{"formula": "4H-SiC", "case": "Pd dopant on a Si site, 4H polytype, Si(h) site, q = -1, S = 3/2, ~C_3v", "xc": "PBEsol on HSE06 geometries", "net spin on all the C atoms [electrons]": 1.69, "net spin on all the Pd atoms [electrons]": 0.88, "net spin on all the Si atoms [electrons]": 0.42}